{"formula": "monoclinic C4H15NO12Si5", "sg": "P2_1", "xc": "r²SCAN+rVV10", "volume [Å³/atom]": 9.4}
{"formula": "triclinic PbInF4", "sg": "P-1", "xc": "r2SCAN", "energy above hull [meV/atom]": 63, "cohesive energy [eV/atom]": 3.95, "density [g/cm³]": 6.47, "formation energy with spin-orbit coupling [eV/atom]": -2.426}
{"formula": "Ca2PbMgBr8", "sg": "P2/m", "xc": "HSE06", "calculated band gap [eV]": 4.26}
{"formula": "monoclinic RbGeBr2F", "sg": "P2_1/m", "xc": "r²SCAN+rVV10", "field gradient Vzz (F) [×10²¹ V/m²]": 11.5, "field gradient's asymmetry (F)": 0.02}